Simulation summary

We ran PBEsol on AgTi2 (space group I4/mmm) and found that its density of states within about 0.4 eV of the Fermi energy is 0.774 states/eV per atom.